DFT results

According to DFT (PBEsol), the WTi3O8 (001) surface [Immm] (10.0 Å thin film) has a net magnetic moment of 0.08 μB/atom.
At the hybrid DFT (HSE06) level, Pb substituting for Ga in NaIn2GaF6 [Fm-3m] (1 in 4) shows a computed widest gap near the Fermi level of 3.196 eV, a computed gap between filled and empty levels of 0.000 eV, a net spin moment of the cell of 1 μB and a largest spin moment on one atom of 0.095 μB.